crystal & space group & case & theory & result \\
\hline
monoclinic Co2PdNiGe4 & Pm & (001) in-plane biaxial strain of +1.5% & r2SCAN meta-GGA & density of states within about 0.2 eV of the Fermi energy 0.389 states/eV per atom \\
tetragonal Sr2HfZrO6 & I4/m & (110) in-plane biaxial strain of -2% & HSE06 hybrid DFT & computed direct gap Eg,dir 5.483 eV \\
tetragonal Ba2Zr6BCl17 & I4/m & (110) in-plane biaxial strain of +1.2% & DFT (PBEsol) & energy relative to the unstrained structure 0.659 meV/atom; average in-plane stress (tensile positive) 0.603 GPa \\
β-Fe2PO5 & I41/amd & under uniaxial strain of +1.6% in the [001] direction, other dimensions fixed & MACE-MPA-0 (machine-learned potential) & energy relative to the unstrained structure 1.820 meV/atom; stress along the uniaxial loading direction (positive for tension) 3.103 GPa \\
CsTlCl2 & P-3m1 & on the lattice of CsTlBr2 & GW (G0W0 from PBE) & computed Eg 5.74 eV \\
tetragonal YAlO3 & I4/mcm & - & HSE06@PBE & computed Eg 5.50 eV \\
WSiC2 & P63mc & -3.6% biaxial strain in the (10-10) plane & DFT (PBE) & mean atomic volume 11.3 Å³/atom \\
orthorhombic MnVO4 & Cmmm & (001) in-plane biaxial strain of -2% & DFT (PBE) & largest V–ligand distance in the first coordination shell 1.917 angstrom; perpendicular strain ε⊥ along the (001) normal 1.853 % \\